At the LAK level, InCuGa2O4 (space group P-6m2, No. 187) (remark: doubtful: it includes the strain energy of another functional's geometry) shows a formation enthalpy of -1.69 eV atom⁻¹.
At the DFT (LDA) level, Hf2TaSnS8 (space group P3m1, No. 156) shows an average volume per atom of 20.3 Å³ per atom.
According to DFT (r2SCAN), La4ZnAg2Ga (space group R-3m, No. 166) has a formation enthalpy of -0.38 eV atom⁻¹.
According to DFT (r2SCAN), MnIn12 (space group Im-3, No. 204) has a reflectance at 589 nm of 85.41 %, a n(589 nm) of 1.519, an optical extinction coefficient at a wavelength of 589 nm of 5.942, a n(193 nm) of 0.216 and an optical extinction coefficient at a wavelength of 193 nm of 1.871.
At the SOGGA level, AgAlS2 (space group Amm2, No. 38) (remark: doubtful: it includes the strain energy of another functional's geometry) shows a formation enthalpy of -0.54 eV atom⁻¹.
According to MACE-MPA-0 (machine-learned potential), CsMg3CdSb3 (space group Pmm2, No. 25) has a lowest optical-branch frequency at the BZ center (negative for an imaginary mode) of 34.43 cm-1.
At the DFT (LDA) level, TaFeCo4 (space group F-43m, No. 216) shows a mean density of states in a window of roughly ±0.2 eV centred on E_F of 1.391 states/eV per atom, a spin polarization near E_F of -56.01 % and a largest atomic spin magnetic moment of 2.462 μB.
At the DFT-PBEsol level, Cu2HgGeS3Se (space group Cm) shows an average volume per atom of 20.4 Å³ per atom.
At the DFT (LDA) level, RbIBr2 (space group R-3m, No. 166) shows an average volume per atom of 48.9 Å³ per atom.
At the PET-OMAD-S (machine-learned potential) level, ZrNb2MoB4 (space group R-3m) shows a bulk modulus of 197 GPa.
According to DFT (r2SCAN), ordered Sn0.25Ge0.5Si0.25O2 (space group Cmmm, No. 65) (+1.6% strain along the [010] axis, no transverse cell relaxation) has an average nearest-neighbor distance of 1.862 Å, a shortest bond length from Ge to its first coordination sphere of 1.905 Å and a longest Ge–X distance (X = first-shell neighbor) of 1.920 Å.
According to DFT (r2SCAN), CaCoF5 (space group C2/m, No. 12) has an a-axis lattice constant of 7.558 Å, a cell parameter along the b axis of 8.123 Å, a c of 7.559 Å, a ρ_calc of 3.167 g/cm³, an average nearest-neighbor distance of 1.935 Å and a lattice angle β of the conventional cell of 118.8 deg.
At the hybrid DFT (HSE06) level, SrCd6Zn4 (space group P-6m2, No. 187) shows a formation enthalpy of -0.12 eV atom⁻¹.
At the DFT (LDA) level, Cs2Cd2PBi (space group P4mm) (remark: without LO-TO splitting) shows a highest Γ-point phonon frequency of 225 cm-1.
According to DFT (r2SCAN), Ni4Cu3Ag2 (space group Imm2, No. 44) (remark: doubtful: it includes the strain energy of another functional's geometry) has a formation enthalpy of 0.19 eV atom⁻¹.
At the DFT (r2SCAN) level, TaMoN (space group P4/nmm) (at 1.5 GPa) shows a change in cell volume of -0.470 %.